Computed values

Crystal & Symmetry & Case & Method & Remark & Result \\
\hline
MoSi & P213 & (001) surface, 4.8 Å film & DFT (PBEsol) & - & density of states within about 0.2 eV of the Fermi level 0.684 states/eV per atom \\
monoclinic In₂Al₂Se₃Te₃ & No. 6 & - & PBE+D4 & - & density of states within about 0.2 eV of the Fermi level 0.098 states/eV per atom \\
rhombohedral RbCd₄As₃ & No. 166 & (11-20) face, 6.7 Å thin film & DFT (PBEsol) & doubtful & density of states within about 0.2 eV of the Fermi level 0.142 states/eV per atom \\
LuYPCl & R3m & - & DFT (PBEsol) & - & density of states within about 0.2 eV of the Fermi level 0.375 states/eV per atom; mean Fermi velocity 5.154 10⁵ m/s \\
orthorhombic ordered W₀.₅Mo₀.₅ & No. 74 & (001) face, 9.0 Å thin film & DFT (PBE) & doubtful & density of states within about 0.2 eV of the Fermi level 0.874 states/eV per atom \\
PdAg3 & P-6m2 & (11-20) surface, 4.2 Å film & DFT (PBEsol) & doubtful & density of states within about 0.2 eV of the Fermi level 0.535 states/eV per atom \\
tetragonal Ni₂B & No. 140 & (101) face, 6.4 Å thin film & vdW-DF2 & - & density of states within about 0.2 eV of the Fermi level 0.638 states/eV per atom \\
LiPd2Sn & Fm-3m & (110) surface, 8.9 Å film & DFT (PBEsol) & - & density of states within about 0.2 eV of the Fermi level 0.397 states/eV per atom \\